Within r2SCAN+rVV10, SbNiS₃ (C2/m) is found to have a heat of formation of -0.22 eV/atom.

CuCo₂Ni (P6̄m2) was studied in EAM (force field), where its lowest q = 0 optical phonon frequency ν_opt (minus sign if imaginary) equals 85.14 cm-1.

Ru₉Rh (P6̄m2) ((0001) in-plane biaxial strain of -2.4%) was studied in PET-OMat-S (machine-learned potential), where its volume per atom equals 13.3 A^3/atom.

Within DFT-PBEsol, Cd₃HgS₃Se (Pm) (ε_[001] = +3%, uniaxial) is found to have a volume per atom of 26.0 A^3/atom.

Within rSCAN, B₄SbAs₃ (P4̄3m) (at the lattice parameters of B₄SbP₃) is found to have a theoretical min. direct gap of 1.185 eV.

LiCuAg₆O₄ (C2) ((010) in-plane biaxial strain of -2%) was studied in DFT-PBE (remark: doubtful: the cells may differ in a second way, such as a distortion that only some of them made, so their differences needn't come from the stated change), where its energy difference ΔE with respect to the unstrained lattice equals -0.242 meV/atom and its average of the two in-plane principal stresses (tension taken as positive) equals -0.887 GPa.

Within DFT-PBEsol, TiHf₂NbSi₄ (Pmmm) (remark: without LO-TO splitting) is found to have a top zone-centre optical mode of 370 cm-1.

CdZnS₂ (R3m) ((0001) in-plane biaxial strain of -1%) was studied in Stillinger-Weber (force field), where its energy difference ΔE with respect to the unstrained lattice equals 2.160 meV/atom and its average of the two in-plane principal stresses (tension taken as positive) equals -1.567 GPa.

Sr₂MnCoO₆ (P4/mmm) was studied in DFT (LDA), where its D(E) averaged from about 0.2 eV below to about 0.2 eV above EF equals 0.645 states/eV per atom, its spin polarisation in the vicinity of the Fermi level equals 11.12 % and its highest spin magnetic moment among all atomic sites equals 2.193 μB.

InLiO (P4/mmm) (pressure: 7.5 GPa) was studied in DFT (LDA), where its D(E) averaged from about 0.2 eV below to about 0.2 eV above EF equals 0.130 states/eV per atom.

Bi₄P₂Te₅Se (P3m1) was studied in PBE+D3(BJ), where its theoretical density equals 7.676 g/cc, its mean nearest-neighbor separation equals 2.926 angstrom, its unit-cell parameter a equals 4.185 angstrom, its unit-cell edge length c equals 23.03 angstrom and its average distance from the P site to its first coordination shell equals 2.815 angstrom.

Within PBE+D3(BJ), ZrPtS₄ (P2/m) (ε_[010] = -2%, uniaxial) is found to have a d_max from S to its first coordination shell of 2.548 angstrom and a mean ε_trans of 0.608 %.

Within PET-OMat-S (machine-learned potential), Ir₂NiSi₆ (I4/mmm) is found to have an elastic constant C44 of 45.62 GPa, an isotropic Poisson ratio (VRH) of 0.399, a speed of sound (longitudinal, polycrystalline) of 5.325 km/s, a polycrystalline transverse sound velocity of 2.188 km/s and a θD from elastic constants of 300.0 K.

Within SevenNet-l3i5 (machine-learned potential), Sc₂TlPAs₂ (P6̄m2) is found to have a volume per atom of 26.9 A^3/atom.

Within DFT-PBE, HfZr (P3̄m1) is found to have a heat of formation of -0.02 eV/atom.

CoNiTe₂ (P3̄m1) (ε_[0001] = +2%, uniaxial) was studied in DFT-r2SCAN (remark: without LO-TO splitting), where its top zone-centre optical mode equals 183 cm-1.

FePO₃ (C2/m) was studied in rev-vdW-DF2 (remark: not the ground state), where its average distance from the O site to its first coordination shell equals 1.563 angstrom.

Within DFT-PBE, PdNi3Ge2Si2 (Pm) (-3% uniaxial strain along [100], other dimensions held) is found to have a D(E) averaged from about 0.2 eV below to about 0.2 eV above EF of 0.304 states/eV per atom, an energy difference ΔE with respect to the unstrained lattice of 10.20 meV/atom and a uniaxial tensile stress (negative in compression) of -7.926 GPa.

Within GW (G₀W₀@PBE), rocksalt SrSe (pressure: 8 GPa) is found to have a theoretical energy band gap of 3.16 eV. In the lab, SrSe (NaCl type, Fm-3m) at ambient pressure shows a band gap of 3.81 eV (single crystal, 2 K, indirect, X conduction band to Gamma valence band).

rocksalt InN was studied in DFT-r2SCAN, where its G_VRH equals 108.8 GPa, its polycrystalline Young's modulus (Hill) equals 274.0 GPa, its elastic constant C11 equals 296.4 GPa, its elastic constant C12 equals 135.7 GPa and its elastic constant C44 equals 133.4 GPa.

Within MACE-MPA-0 (machine-learned potential), Lu₂ScAlO₆ (P4/mmm) is found to have a volume per atom of 11.2 A^3/atom.

Mo₃VTe₈ (P6̄m2) ((0001) in-plane biaxial strain of +3%) was studied in DFT (LDA), where its highest spin magnetic moment among all atomic sites equals 0.911 μB.

GeSiO₄ (P2₁) ((100) in-plane biaxial strain of -2.4%) was studied in PET-OMat-S (machine-learned potential), where its volume per atom equals 14.8 A^3/atom.

A 2D sheet of W₂S₃Se (in-plane uniaxial ε = +1%, ⊥ shortest lattice translation) was studied in DFT (LDA) (remark: doubtful), where its CBM depth below vacuum equals 3.81 eV.